DFT results

At the DFT-r2SCAN level, Ba₃MgO in Pm3̄m shows a formation energy per atom of -1.12 eV per atom.